At the RPBE on r²SCAN+rVV10 geometries level, a shorted metal-ferroelectric-metal structure of Pca2_1 Hf0.5Zr0.5O2(001) with Ti-terminated TiN(111) as top and bottom electrodes (8 cation planes thick, ordered alloy, rock-salt TiN strained to fit the film, abrupt single-domain model, polarization counted from cubic fluorite, with 1/2 O added and 1/2 H added for each outermost cation at its top interface, polarized toward the top interface) (remark: not checked against measurements; the reference film became distorted at an interface) shows a Φ_n(top interface) − Φ_n(stoichiometric top interface) of 0.61 eV. At the PBEsol on r²SCAN+rVV10 geometries level, the W/o-Hf0.5Zr0.5O2/W stack in short circuit ((001)-oriented Pca2_1 film, (110)-oriented metal) (8 cation planes thick, ordered alloy, bcc W strained to fit the film, abrupt single-domain model, polarization counted from cubic fluorite, with W in place of all the outermost cations and 1 O added for each outermost cation at its top interface, polarized away from the top interface) (remark: not checked against measurements; the film became distorted at an interface) shows a Φ_n(top interface) − Φ_n(stoichiometric top interface) of 0.84 eV. According to LDA on r²SCAN+rVV10 geometries, a shorted capacitor of polar (Pca21) Hf0.5Zr0.5O2 (111) between Pt(111) electrodes (6 cation planes thick, ordered alloy, fcc Pt strained to fit the film, abrupt single-domain model, polarization counted from cubic fluorite, with 1/2 O added for each outermost cation at its top interface, polarized toward the top interface) (remark: not checked against measurements; an electrode reconstructed; the film became distorted at an interface; an electrode reconstructed in the reference capacitor) has a Φ_n(top interface) − Φ_n(stoichiometric top interface) of 1.07 eV. At the RPBE on r²SCAN+rVV10 geometries level, the Mo/o-Hf0.5Zr0.5O2/Mo stack in short circuit ((001)-oriented Pca2_1 film, (110)-oriented metal) (8 cation planes thick, ordered alloy, bcc Mo strained to fit the film, abrupt single-domain model, polarization counted from cubic fluorite, with Sr in place of all the outermost cations and 1 O removed for each outermost cation at its top interface, polarized toward the top interface) (remark: not checked against measurements; the film became distorted at an interface) shows a Φ_n(top interface) − Φ_n(stoichiometric top interface) of 1.10 eV. According to PBEsol on r²SCAN+rVV10 geometries, the Mo(110)/wz-Al0.67Sc0.33N(0001)/Mo(110) heterostructure under short-circuit conditions (8 cation planes thick, ordered alloy with zigzag chains of the rarer cation, bcc Mo strained to fit the film, single domain, with Mg in place of all the outermost cations at its top interface, polarized toward the top interface) (remark: not checked against measurements; an interface reacted) has a Φ_n(top interface) − Φ_n(stoichiometric top interface) of -0.39 eV. According to PBEsol on r²SCAN+rVV10 geometries, the Ru/o-HfO2/Ru stack in short circuit ((111)-oriented Pca2_1 film, (0001)-oriented metal) (6 cation planes thick, hcp Ru strained to fit the film, abrupt single-domain model, polarization counted from cubic fluorite, with 1/2 O added and 1/2 H added for each outermost cation at its top interface, polarized away from the top interface) (remark: not checked against measurements) has a Φ_n(top interface) − Φ_n(stoichiometric top interface) of 0.39 eV. At the TASK on r²SCAN+rVV10 geometries level, a shorted capacitor of polar (Pca21) HfO2 (001) between W(110) electrodes (8 cation planes thick, bcc W strained to fit the film, abrupt single-domain model, polarization counted from cubic fluorite, with 1 O removed for each outermost cation at its top interface, polarized away from the top interface) (remark: not checked against measurements) shows a Φ_n(top interface) − Φ_n(stoichiometric top interface) of -0.18 eV.